First-principles data

[LAK on r2SCAN geometries] non-crystalline InGaZnO₄, In atom (bonded to 5 O; to 4 O without the defect; 2.42 Å from the defect) at interstitial H (charge -1; as a hydroxyl; nearest metals In at 2.4 Å, Zn at 2.5 Å, Ga at 2.6 Å, Zn at 2.9 Å and In at 3.0 Å) (remark: such values missed their lab check, which had only other elements; a learned potential made the glass; the structure isn't a minimum in HSE06; it may ionize in a larger cell; metals trap two of the electrons, and in HSE06 such forms are almost never as stable as charge +1): quadrupole coupling constant C_Q of ¹¹⁵In = -309 MHz